Hf on the Zr site neighboring N on the O site in m-ZrO2 (charge +4, at a 3-fold site of O, C1 symmetry, atom: the defect's N, with 2 O, 1 Hf and 1 Zr as neighbours) was studied in r2SCAN, where its largest wavenumber from the one-atom partial Hessian (rest of the lattice frozen) equals 912 1/cm, its ν̃_E (intermediate-stiffness axis, all other atoms fixed) equals 757 1/cm and its Einstein wavenumber along the softest principal axis (all other atoms fixed) equals 310 1/cm. Within r2SCAN, interstitial N neighboring interstitial N in w-AlN (charge 0, C1 symmetry, atom: one of the defect's two N, with 1 N and 3 Al as neighbours) is found to have a largest wavenumber from the one-atom partial Hessian (rest of the lattice frozen) of 1137 1/cm, a ν̃_E (intermediate-stiffness axis, all other atoms fixed) of 821 1/cm and an Einstein wavenumber along the softest principal axis (all other atoms fixed) of 433 1/cm. Al on the Si site neighboring a N vacancy in β-Si3N4 (charge -1, Cs symmetry, atom: the defect's Al, with 3 N as neighbours) was studied in r2SCAN, where its largest wavenumber from the one-atom partial Hessian (rest of the lattice frozen) equals 477 1/cm, its ν̃_E (intermediate-stiffness axis, all other atoms fixed) equals 413 1/cm and its Einstein wavenumber along the softest principal axis (all other atoms fixed) equals 347 1/cm. Al on the Y site neighboring Ca on the Y site in C-type Y2O3 (charge -1, C1 symmetry, atom: the defect's Al, with 4 O as neighbours) was studied in PBEsol at r2SCAN's lattice, where its largest wavenumber from the one-atom partial Hessian (rest of the lattice frozen) equals 422 1/cm.